Calculated properties

non-crystalline Si3N4 with 4.3 surface NH2 and 4.3 surface NH per square nanometer, reaction N-[C2H6ClSi]* + Hf(NMe2)4 → N-Hf(NMe2)3* + [C2H6ClSi]NMe2 (Hf(NMe2)4 = tetrakis(dimethylamido)hafnium) at a full inhibitor layer of dichlorodimethylsilane (bound by SiMe2Cl2 + H* → SiC2H6Cl* + HCl; 2.6 per nm²), less one molecule per cell,, in-plane cell area 1.16 nm²; rev-vdW-DF2//r²SCAN+rVV10 (remark: not checked against measurements; a higher saddle may lie on the way; an unconfirmed saddle; its edge-sharing tetrahedra may be unusually reactive; one patch of a glass that a learned potential made; the slab has a lower form); ETS relative to the separated reactants: 2.25 eV; activation barrier relative to the adsorbed state: 3.02 eV
amorphous SiO2 with 4.1 OH per nm², reaction O-H* + HfCl4 → O-HfCl3* + HCl at a full inhibitor layer of butanoic acid (bound by nPrCOOH + OH* → C4H7O2* + H2O; 3.4 per nm²), less one molecule per cell,, 1.45 nm² cell; optB88-vdW//r²SCAN+rVV10 (remark: not checked against measurements; an unconfirmed saddle; one patch of a glass that a learned potential made; the slab has a lower form); ETS relative to the separated reactants: -1.18 eV; activation barrier relative to the adsorbed state: 0.60 eV; transition-state energy difference between the inhibited and uninhibited surfaces (inhibited − uninhibited, each at its best site): -0.49 eV
clean C54-TiSi2(001) surface, reaction MoCl5 → MoCl4* + Cl* at a full inhibitor layer of aniline (bound by aniline → C6H6N* + H*; 4.5 per nm²), less one molecule per cell,, in-plane cell area 1.57 nm²; r²SCAN+rVV10 (remark: not checked against measurements; from a constrained structure, not a true saddle; the inhibitors move aside, over an unknown barrier; the slab has a lower form); ETS relative to the separated reactants: -2.39 eV; activation barrier relative to the adsorbed state: 0.03 eV; transition-state energy difference between the inhibited and uninhibited surfaces (inhibited − uninhibited, each at its best site): 4.86 eV
OH-terminated amorphous HfO2 (6.7 OH nm⁻²), reaction Hf(NEtMe)4 → HfC12H32N4(H)* (in which the surface's O-H bond parts, with what it took from the surface in brackets; Hf(NEtMe)4 = tetrakis(ethylmethylamido)hafnium) at a full inhibitor layer of trimethoxy(propyl)silane (bound by Si(nPr)(OMe)3 + H* → SiC5H13O2* + CH4O; 2.5 per nm²), less one molecule per cell,, in-plane cell area 1.19 nm²; r²SCAN+rVV10 (remark: not checked against measurements; one patch of a glass that a learned potential made); ETS relative to the separated reactants: -0.63 eV; transition-state energy difference between the inhibited and uninhibited surfaces (inhibited − uninhibited, each at its best site): 0.98 eV; ΔE, separated reactants → adsorbed products: -0.85 eV
bare Mo(110) surface, reaction GaCl3 → GaCl2* + Cl* at a full inhibitor layer of (dimethylamino)trimethylsilane (bound by SiMe3(NMe2) → SiC5H14N* + ½ H2; 2.0 per nm²), in-plane cell area 1.54 nm²; optB88-vdW//r²SCAN+rVV10 (remark: not checked against measurements; a lower path may exist; the inhibitors move aside, over an unknown barrier; the top may be a constrained point on the way into the layer); ETS relative to the separated reactants: -0.25 eV
bare Ru(0001) surface, reaction HfCl4 → HfCl3* + Cl* at a full inhibitor layer of isopropanol (bound by iPrOH → C3H7O* + ½ H2; 3.8 per nm²), in-plane cell area 1.57 nm²; optB88-vdW//r²SCAN+rVV10 (remark: not checked against measurements; the inhibitors move aside, over an unknown barrier; the top may be a constrained point on the way into the layer); ETS relative to the separated reactants: -0.13 eV; transition-state energy difference between the inhibited and uninhibited surfaces (inhibited − uninhibited, each at its best site): 2.11 eV
clean TiN(100), reaction [C4H9O3P]H* + Ru(EtCp)(dmpd) → [C4H9O3P]Ru(EtCp)* + Hdmpd (Ru(EtCp)(dmpd) = (2,4-dimethylpentadienyl)(ethylcyclopentadienyl)ruthenium) at a full inhibitor layer of butylphosphonic acid (bound by BuPO3H2 → PC4H10O3* + ½ H2; 5.6 per nm²), in-plane cell area 1.78 nm²; r²SCAN+rVV10 (remark: not checked against measurements; from a constrained structure, not a true saddle); ETS relative to the separated reactants: 8.29 eV
Si36O75H6 model of amorphous SiO2 with a 1:6 OH-to-Si ratio, reaction Si-OH + HCl → Si-Cl + H2O of one molecule with one Si-OH bond, 3 typical bonds, averaged; r²SCAN on r²SCAN+rVV10 geometries (remark: barely checked against measurements; the glass is a bond-switching model; probably about 0.2 eV too low, to judge by coupled cluster on molecules); transition state energy ETS (referenced to the free gas and pristine glass): 1.22 eV; activation energy relative to the molecule's lowest-energy state next to the bond: 1.31 eV